First-principles data

1. AgCd(NO2)3 (R3): r2SCAN V/N 19.7 Å3/atom
2. TiCu2Hg (Fm-3m): r2SCAN with the coupling to phonons electronic specific heat coefficient γ calculated with r2SCAN 6.70 mJ/(mol K²)